- MnRu<sub>6</sub>Ga<sub>5</sub> in Cmmm: r2SCAN worst-axis resistivity scaling figure of merit ρ<sub>0</sub> × λ 15.7 ×10⁻¹⁶ Ω m²